DFT results

crystal	symmetry	system	functional	remark	result	experiment
Ba4Nb2O9	P63/m, #176	-	HSE06	-	ε(0) 18.5	-
Cu2ZnSiS4	Pmn21, #31	-	r²SCAN+rVV10	-	formation energy from the elements -0.68 eV per atom	-
Ti3SnO8	P2, #3	-	PBEsol	-	rigidity modulus 85 GPa; Young's modulus 223 GPa	-
ZrWRe	Imma, #74	-	r2SCAN	-	average volume per atom 17.9 Å³ per atom	-
Sc5SbSe5	C2/m, #12	-	r2SCAN	-	crystallographic density D_x 4.87 g/cm^3; E_hull (compound itself excluded from the hull) 38 meV per atom; cohesion energy 4.97 eV per atom; density of states at the Fermi level 0.37 per eV per atom	-
HoScO3	Pnma, #62	-	the Bethe-Salpeter equation for an X-ray absorption spectrum (on r²SCAN's bands)	at one of O's 2 sites	X-ray absorption cross section at the first maximum of the oxygen K edge from the Bethe–Salpeter equation 1.86 Mb	-
chalcopyrite-type ZnSiP2	-	-	r²SCANh	-	calculated smallest direct gap 2.03 eV; crystallographic density D_x 3.41 g/cm^3; E_hull (compound itself excluded from the hull) -160 meV per atom	smallest direct gap = 3.03 eV (80 K, thermoreflection), density = 3.39 g/cm³ (X-ray)
ZnMnFe4O8	F-43m, #216	gap: HSE06, wavelength: 589, thickness: 500	r²SCAN+U with independent particles and HSE06's gap	-	spread in the absorption edge across light polarizations 0.00 eV; absorption coefficient at 589 nm 0.29 per μm; photovoltaic efficiency limit for an absorber thickness of 500 nm 14.1 %; ε_∞ (IPA) 5.04	-